First-principles data

When AgTiAl2 [P-6m2] is calculated with EAM (force field) (remark: doubtful: it relaxed to a cell whose proportions differ from the given one's by over 8%), the C44 is 15.76 GPa, the Hill-averaged Poisson ratio is 0.368, the longitudinal wave speed c_L in a polycrystal is 4.910 km s⁻¹, the S-wave velocity of the polycrystalline material is 2.241 km s⁻¹ and the elastic-constant Debye temperature T_D is 290.5 K.
When B2 NiAl [Pm-3m] is calculated with PBE, the C44 is 119.0 GPa. In experiments on it, the C44 is 113 GPa (β2 (CsCl type), single crystal, 298 K).
When Ga4AlN5 [R-3m] is calculated with PET-MAD-S 1.6 (machine-learned potential), the C44 is 133.6 GPa, the Hill-averaged Poisson ratio is 0.240, the longitudinal wave speed c_L in a polycrystal is 8.230 km s⁻¹, the S-wave velocity of the polycrystalline material is 4.816 km s⁻¹ and the elastic-constant Debye temperature T_D is 760.3 K.
We ran SevenNet-0+D3(BJ) (machine-learned potential) on LaYAlGaO6 [R3] and found that its C44 is 44.53 GPa, its Hill-averaged Poisson ratio is 0.321, its longitudinal wave speed c_L in a polycrystal is 6.339 km s⁻¹, its S-wave velocity of the polycrystalline material is 3.256 km s⁻¹ and its elastic-constant Debye temperature T_D is 486.7 K.
When Mg2Pd [P6222] is calculated with PET-OMat-S (machine-learned potential), the C44 is 15.93 GPa, the Hill-averaged Poisson ratio is 0.331, the longitudinal wave speed c_L in a polycrystal is 4.698 km s⁻¹, the S-wave velocity of the polycrystalline material is 2.362 km s⁻¹ and the elastic-constant Debye temperature T_D is 294.3 K.
When Zr2Si4C3Ge3 [P3m1] is calculated with PET-OMAD-S (machine-learned potential), the C44 is 25.12 GPa, the Hill-averaged Poisson ratio is 0.381, the longitudinal wave speed c_L in a polycrystal is 5.720 km s⁻¹, the S-wave velocity of the polycrystalline material is 2.505 km s⁻¹ and the elastic-constant Debye temperature T_D is 324.9 K.
We ran SevenNet-0 (machine-learned potential) on Sr2RuSnO6 [P4/mmm] and found that its C44 is 61.59 GPa.
When Hf2ZrNbO8 [R3m] is calculated with MACE-MPA-0 (machine-learned potential), the C44 is 163.7 GPa, the Hill-averaged Poisson ratio is 0.337, the longitudinal wave speed c_L in a polycrystal is 6.754 km s⁻¹, the S-wave velocity of the polycrystalline material is 3.352 km s⁻¹ and the elastic-constant Debye temperature T_D is 504.6 K.
We ran PET-OMAD-S (machine-learned potential) on HfZrN2 [P4/mmm] and found that its C44 is 106.2 GPa, its Hill-averaged Poisson ratio is 0.260, its longitudinal wave speed c_L in a polycrystal is 6.483 km s⁻¹, its S-wave velocity of the polycrystalline material is 3.691 km s⁻¹ and its elastic-constant Debye temperature T_D is 540.1 K.
When ReMoO6 [P4mm] is calculated with PET-OMat-S (machine-learned potential), the C44 is 62.20 GPa, the Hill-averaged Poisson ratio is 0.271, the longitudinal wave speed c_L in a polycrystal is 6.991 km s⁻¹, the S-wave velocity of the polycrystalline material is 3.917 km s⁻¹ and the elastic-constant Debye temperature T_D is 540.8 K.
When bcc Fe [Im-3m] is calculated with PBEsol, the C44 is 125.4 GPa, the maximum site-projected spin moment is 2.084 μB, the S-wave velocity of the polycrystalline material is 3.450 km s⁻¹ and the elastic-constant Debye temperature T_D is 518.7 K. In the lab, Fe (Im-3m) shows a C44 of 116 GPa (α, 298 K), an ordered moment of 2.2 μB (for Fe, polarized neutron diffraction), a transverse speed of sound of 3.22 km/s (soft iron) and a Debye temperature of 457 K (bcc, 0 K, calorimetric).
When BaCa2Sb2 [P-3m1] (lattice fixed to that of BaCa2Bi2) is calculated with PET-OMat-S (machine-learned potential), the C44 is 19.16 GPa.
When GaIn2NAs2 [I-4m2] is calculated with PET-MAD-S 1.6+D3(BJ) (machine-learned potential), the C44 is 47.50 GPa, the Hill-averaged Poisson ratio is 0.298, the calculated Vickers hardness (empirical relation) is 5.636 GPa, the longitudinal wave speed c_L in a polycrystal is 4.663 km s⁻¹, the S-wave velocity of the polycrystalline material is 2.501 km s⁻¹ and the elastic-constant Debye temperature T_D is 299.1 K.
We ran Stillinger-Weber (force field) on ordered Zn0.5Hg0.5S [P-4m2] and found that its C44 is 19.68 GPa, its Hill-averaged Poisson ratio is 0.371, its longitudinal wave speed c_L in a polycrystal is 4.163 km s⁻¹, its S-wave velocity of the polycrystalline material is 1.884 km s⁻¹ and its elastic-constant Debye temperature T_D is 224.7 K.
We ran SevenNet-l3i5 (machine-learned potential) on TiMoC [P3m1] and found that its C44 is 80.38 GPa, its Hill-averaged Poisson ratio is 0.322, its longitudinal wave speed c_L in a polycrystal is 6.803 km s⁻¹, its S-wave velocity of the polycrystalline material is 3.488 km s⁻¹ and its elastic-constant Debye temperature T_D is 498.6 K.
When ordered Al0.25In0.75P0.25Sb0.75 [R3m] is calculated with PET-OMat-S+D3(BJ) (machine-learned potential), the C44 is 19.43 GPa, the Hill-averaged Poisson ratio is 0.296, the calculated Vickers hardness (empirical relation) is 3.510 GPa, the longitudinal wave speed c_L in a polycrystal is 3.947 km s⁻¹, the S-wave velocity of the polycrystalline material is 2.123 km s⁻¹ and the elastic-constant Debye temperature T_D is 224.9 K.